Computed values

At the DFT-r2SCAN level, GaN: the GaN(10−10) surface with 1 B and 2 O added, and 1 N removed, structure 12f1bf shows an E_rel (start = 0) of -0.68 eV.

According to PBEsol, the (001) surface of silicon after addition of 4 O and 1 H (geometry 973068) has an E_rel (start = 0) of -6.87 eV.